Computed values

* trigonal Hf₂TiCN₂ (P3m1, No. 156): DFT-PBEsol elastic constant C33 479.8 GPa, elastic constant C44 205.2 GPa, Poisson's ratio (Hill average) 0.221, longitudinal speed of sound in a polycrystal 6.776 km/s, transverse speed of sound in a polycrystal 4.056 km/s, elastic Debye temperature 601.3 K
* rhombohedral Hg₂Zn₃S₄Se (R3m, No. 160): DFT-PBEsol elastic constant C33 124.8 GPa, elastic constant C44 20.46 GPa, Poisson's ratio (Hill average) 0.342, longitudinal speed of sound in a polycrystal 4.025 km/s, transverse speed of sound in a polycrystal 1.972 km/s, elastic Debye temperature 234.6 K
* hexagonal NbWS₂Se₂ (P-6m2, No. 187): GFN1-xTB (tight binding) elastic constant C33 87.93 GPa, elastic constant C44 7.80 GPa
* trigonal Si₄GeC₂Sn (P3m1, No. 156): GFN1-xTB (tight binding) elastic constant C33 189.6 GPa, elastic constant C44 33.40 GPa, highest zone-centre vibration of the computed cell 754.5 cm⁻¹, energy of mixing from Si4Ge3Sn and Si4C3Sn in the P3m1 structure 91.35 meV/atom